Simulation summary

We ran r²SCAN+rVV10//rev-vdW-DF2 on the reaction Mo((CH3)3CN)2(N(CH3)2)2(g) + 9 CH3CH2OH(g) → Mo(s) + 9 CH3CHO(g) + 2 N2(g) + 12 CH4(g) (remark: this method missed its lab check, putting depositions too far uphill) and found that its reaction energy (electronic) is 1.24 eV, its Gibbs free energy change at 200 °C for gaseous reactants and products each at 1 bar is -9.46 eV, its Gibbs free energy change at 300 °C for gaseous reactants and products each at 1 bar is -11.34 eV and its Gibbs free energy change at 400 °C for gaseous reactants and products each at 1 bar is -13.21 eV.
When the reaction RuCp2(g) + chd(g) → Ru(s) + C6H6(g) + 2 CpH(g) (chd: 1,3-cyclohexadiene) is calculated with optB88-vdW//rev-vdW-DF2 (remark: this method missed its lab check, putting depositions too far uphill), the reaction energy (electronic) is -0.26 eV, the Gibbs free energy change at 200 °C for gaseous reactants and products each at 1 bar is -1.17 eV, the Gibbs free energy change at 300 °C for gaseous reactants and products each at 1 bar is -1.35 eV and the Gibbs free energy change at 400 °C for gaseous reactants and products each at 1 bar is -1.52 eV.